corundum-type Ti2O3 | PBE (remark: doubtful) | density of states within about 0.2 eV of the Fermi energy 0.416 states/eV per atom
CdZn2Te3 [P63mc] | Stillinger-Weber (force field) | mean atomic volume 30.1 Å^3/atom
AgAuO [P4/mmm], external pressure of 2.5 GPa | revPBE+D3(BJ) (remark: without LO-TO splitting) | maximum zone-center phonon frequency (no LO-TO splitting) 482 1/cm
InAlSb2 [I-42d] | PBEsol | a-axis length 6.339 Å | length of lattice vector c 12.66 Å | crystal density 5.031 g/cm^3 | average nearest-neighbor distance ⟨d_NN⟩ 2.709 Å | distance from aluminum to the closest atom in its first coordination shell 2.672 Å | longest Al bond length in the first coordination shell 2.672 Å
AlB3P4 [P-43m], +1% uniaxial strain along [111] | PBEsol | lowest optical-branch frequency at the BZ center (negative for an imaginary mode) 207.9 1/cm
InCuNiSn [Pmm2] | PBEsol | crystal density 8.725 g/cm^3 | average nearest-neighbor distance ⟨d_NN⟩ 2.601 Å | a-axis length 3.866 Å | b-axis length 5.668 Å | length of lattice vector c 6.179 Å | average In-site bond length (12 nearest neighbors) 3.000 Å
NaMn2InSe4 [I-42m] | PBE+U | net magnetic moment μ 0.00 μB/atom
AlBN2 [R3m] | GW (G0W0 from PBE) | theoretical direct band gap 5.525 eV
Y2AlBN4 [Cm] | PBE | a-axis length 11.21 Å | b-axis length 3.472 Å | length of lattice vector c 6.207 Å | crystal density 4.208 g/cm^3 | average nearest-neighbor distance ⟨d_NN⟩ 1.782 Å | interaxial angle β in the conventional cell 117.4 deg
NbP [P-6m2] | MACE-MPA-0 (machine-learned potential) | ΔH_f -1.01 eV/atom
Sr2ZrRuO6 [I4/m], biaxially strained by +1.5% in the (001) plane | MACE-MPA-0 (machine-learned potential) | E(ε) − E(0) 4.778 meV per atom | average in-plane stress (σ_xx + σ_yy)/2 (tensile > 0) 3.759 GPa
Ba2SrTi3O9 [P4/mmm] | PBEsol | effective mass of electrons 0.56 m_e
Li2TaNbO6 [R3], uniaxial strain ε = +2% along [0001] | HSE06@PBE | theoretical direct band gap 5.458 eV
TaVCrC [P-3m1], external pressure of 3 GPa | LDA | density of states within about 0.2 eV of the Fermi energy 0.719 states/eV per atom
VTaSi4 [C2/m] | PBEsol | ΔH_f -0.49 eV/atom
AsNbSe4 [Cmmm] | PBEsol | N(E_F) 0.268 states/eV per atom
InB5N6 [P-62m], external pressure of 4 GPa | HSE06@PBE | theoretical band gap 3.16 eV
KCdBi [P4/nmm], constrained to the KMgBi lattice | PBEsol (remark: without LO-TO splitting) | maximum zone-center phonon frequency (no LO-TO splitting) 131 1/cm
Li2TaSbO6 [C2/m] | PBE+U | mean atomic volume 12.5 Å^3/atom
Pb2ZrNbO6 [P4mm] | MACE-MPA-0 (machine-learned potential) | mean atomic volume 14.9 Å^3/atom
In2SeS [P63mc] | PBE+D3(BJ) (remark: without LO-TO splitting) | maximum zone-center phonon frequency (no LO-TO splitting) 270 1/cm
CuIn2 [P-3m1] | PBE | mean atomic volume 21.5 Å^3/atom
Cu4Cl3Br [P4/mmm] | PET-MAD-S 1.6 (machine-learned potential) | ΔH_f -0.07 eV/atom
Cd2Sn [P63/mmc], at 6 GPa | PBE | theoretical band gap 0.00 eV
MgCl2 [P42/mnm], +1% biaxial strain in the (001) plane | PBE | a-axis length 6.074 Å | length of lattice vector c 3.704 Å | crystal density 2.314 g/cm^3 | average nearest-neighbor distance ⟨d_NN⟩ 2.495 Å | distance from chlorine to the closest atom in its first coordination shell 2.495 Å | longest Cl bond length in the first coordination shell 2.624 Å [experiment: unstrained MgCl2 (chloromagnesite, R-3m): density 2.325 g/cm³]
KMoIn2F6 [Fm-3m] | PBEsol | net magnetic moment μ 0.30 μB/atom
GeSi3O8 [C2/m], (001) biaxial strain, ε_∥ = -2.4%, ε_⊥ = 0 | rigid-ion Morse (force field) (remark: without LO-TO splitting) | maximum zone-center phonon frequency (no LO-TO splitting) 1083 1/cm
L12 TiZn3 [Pm-3m] | PBEsol | density of states within about 0.2 eV of the Fermi energy 0.769 states/eV per atom | average v_F 3.657 10⁵ m/s | VRH shear modulus G 49.35 GPa | modulus of elasticity (Hill average) 129.4 GPa | elastic constant C11 142.5 GPa | elastic constant C12 99.45 GPa
In2Sb2SeTe5 [Cm] | r²SCAN+rVV10 | theoretical band gap 0.00 eV
2H-WTe2 [P63/mmc] | LDA | theoretical direct band gap 1.108 eV
EuCa [P4/mmm] | PBE (remark: not the ground state; doubtful) | density of states within about 0.2 eV of the Fermi energy 1.541 states/eV per atom | DOS spin polarization near E_F 42.05 %
Ti2Zr2MoC5 [R3m], biaxially strained by +1.5% in the (0001) plane | PBEsol | strain perpendicular to the (0001) plane -0.966 %